Simulation summary

| formula | symmetry | system | method | electron affinity (EA) [eV] |
|---|---|---|---|---|
| tetragonal Cd₂Hg₂ZnS₅(100) surface | I-4m2, tetragonal | 8.1 Å film | r²SCAN | 4.45 |
| fluorite-type RaF₂(110) surface | - | 9.0 Å film | GGA-PBEsol | 0.96 |